First-principles data

Formula & Case & Functional & Minimum W-Rh distance [Å] & QTAIM (Bader) atomic charge of the W solute [e] & Increase in normal expansion over the pure, solute-free grain boundary [Å] \\
\hline
W at the Σ5 (210)[001] symmetric tilt grain boundary in fcc Rh & taking the place of rhodium atoms, 3.1 solute atoms per square nanometre & r2SCAN & 2.56 & 1.16 & 0.03 \\